Computed values

MoO2Cl2* → MoOCl2* + O* on Si-terminated tetragonal MoSi2(112) with 7.3 O/nm² preadsorbed, 1.24 nm² of surface per periodic cell / r²SCAN+rVV10//rev-vdW-DF2 (remark: the same calculation in rev-vdW-DF2 missed its lab check on clean surfaces' barriers; the layer has a lower arrangement that the search missed; the surface itself rearranges; may include a further rebuilding of the surface; only an estimate, as no saddle converged) / E_a,app (from the gas-phase reactant): -3.70 eV
bond scission of adsorbed IrH(CO)4 that gives Ir(CO)4* and H* on iridium (111) / optB88-vdW//rev-vdW-DF2 (remark: the same calculation in rev-vdW-DF2 missed its lab check; it probably has a faster way to split; only an estimate, as no saddle converged; a reactant or product has no intact minimum) / E_a,app (from the gas-phase reactant): -3.12 eV
elementary step O3* → O2* + O* on O-covered Rh(111) with 9.9 preadsorbed O atoms per nm², 1.01 nm² of surface per periodic cell / RPBE//rev-vdW-DF2 (remark: the saddle has no imaginary mode on a rigid slab; the layer rearranges into a higher form than its reference, and a lower one may exist; the search may have missed a lower arrangement of the layer) / E_a,app (from the gas-phase reactant): -0.14 eV
bond scission of adsorbed SiF(CH3)3 that gives Si(CH3)3* and F* on molybdenum (110) / RPBE//rev-vdW-DF2 / E_a,app (from the gas-phase reactant): 1.29 eV
reaction Ru(PhEt)(chd)* → Ru(chd)* + PhEt* on Ru(0001) precovered with 1.3 PhEt per nm², 1.59 nm² cell, PhEt: ethylbenzene, chd: 1,3-cyclohexadiene / rev-vdW-DF2 (remark: this method missed its lab check on clean surfaces' barriers; any barrier to entering the layer is left out; the saddle is mainly another motion than the bond's breaking) / E_a,app (from the gas-phase reactant): -0.20 eV
reaction TiCl4* → TiCl3* + Cl* on Si-terminated C54-TiSi2(111) precovered with 5.9 Cl per nm², 1.36 nm² of surface per periodic cell / RPBE//rev-vdW-DF2 (remark: the surface itself rearranges) / E_a,app (from the gas-phase reactant): 1.96 eV / TS energy shift, covered minus clean surface, gas-referenced: 1.33 eV